Computed values

Task: estimate the r²SCAN result for RhScZn4 (F-43m).
Answer: nearest neighbours (Zn–Zn) 2.46 Å, nearest neighbours (Rh–Zn) 2.90 Å and nearest neighbours (Sc–Zn) 2.91 Å

Task: estimate the r²SCAN result for Cu3Te2 (P21/m).
Answer: nearest neighbours (Cu–Cu) 2.56 Å and nearest neighbours (Cu–Te) 2.60 Å

Q: What does r²SCAN give for SrPdAuAl2 (P4/nmm)?
A: The nearest neighbours (Pd–Al) is 2.51 Å, the nearest neighbours (Au–Al) is 2.61 Å and the nearest neighbours (Sr–Pd) is 3.35 Å.

Q: What does r2SCAN+rVV10 give for NaLa6FeI12 (R-3)?
A: The nearest neighbours (La–Fe) is 2.85 Å, the nearest neighbours (Na–I) is 3.18 Å and the nearest neighbours (La–I) is 3.22 Å.